{"compound": "near-interfacial oxygen vacancy in the Al2O3/Al0.25Ga0.75N(0001) system", "system": "2.9 Å from the N-face Al0.25Ga0.75N (000-1) interface (interface 2) into the amorphous Al2O3, bonded to 3 Al", "method": "DFT-r2SCAN", "remark": "one site in one model; shallow levels aren't counted; includes a wider rearrangement of the stack; a lower structure may be missing", "thermodynamically stable charge state for EF at the Al0.25Ga0.75N valence band maximum [e]": 2, "favored charge state under n-type-limit conditions, EF = EC of Al0.25Ga0.75N [e]": 0.00}